Cs2CdF4 (I4/mmm), on the lattice of Cs2MnF4; HSE06 hybrid DFT; elastic constant C44 8.26 GPa; Poisson's ratio (Hill average) 0.356; longitudinal speed of sound in a polycrystal 3.676 km/s; transverse speed of sound in a polycrystal 1.739 km/s; elastic Debye temperature 214.1 K